DFT results

Q: What does EAM (force field) give for hexagonal PdNi5 (space group P-6m2, hexagonal)?
A: The Voigt–Reuss–Hill shear modulus is 61.17 GPa, the VRH Young's modulus is 161.5 GPa, the elastic tensor component C11 is 267.2 GPa, the elastic tensor component C12 is 133.7 GPa, the elastic tensor component C13 is 81.97 GPa and the elastic tensor component C33 is 232.2 GPa.